Computed values

According to DFT-r2SCAN, the H-H pair (interstitial H) in Al in Fm-3m (108-site supercell, 3.61 Å apart, sharing 1 host neighbour, each H beside 4 Al) has a relaxation volume difference ΔΩ_rel (pair minus sum of isolated defects) of 0.3 Å³, a max. displacement of a matrix atom of 0.15 angstrom, a Bader charge on H of -1.19 e and a nearest H–Al separation of 1.81 angstrom. At the DFT-r2SCAN level, the In-Rh pair (In on Cu's site and Rh on Cu's site) in Cu in Fm-3m (108-site supercell, 2.63 Å apart, on lattice sites 2.53 Å apart, sharing 4 host neighbours) shows a relaxation volume difference ΔΩ_rel (pair minus sum of isolated defects) of 0.2 Å³, a max. displacement of a matrix atom of 0.10 angstrom, a Bader charge on In of 0.48 e, a nearest In–Cu separation of 2.58 angstrom, a displacement of In from the ideal lattice site of 0.03 angstrom and a Bader charge on Rh of -0.48 e.